First-principles data

We ran r2SCAN on tetragonal Al₂IrPd (P4/mmm) and found that its plasma frequency is 6.11 eV, its rms Fermi velocity is 9.79 ×10⁵ m/s, its resistivity times mean free path is 13.2 ×10⁻¹⁶ Ω m², its lowest plasma frequency is 5.38 eV, its highest plasma frequency is 7.36 eV and its resistivity times mean free path along best axis is 9.98 ×10⁻¹⁶ Ω m².
We ran r2SCAN+U+rVV10 on cubic Cl₆Fr₂KMo (Fm-3m) and found that its electron density of states mass is 1.8 m_e, its effective density of conduction states at 300 K is 6.2e+19 per cm³, its distance to the next conduction band of its spin is 0.09 eV, its hole mass is 4.4 m_e, its hole density of states mass is 4.8 m_e and its effective density of valence states at 300 K is 2.7e+20 per cm³.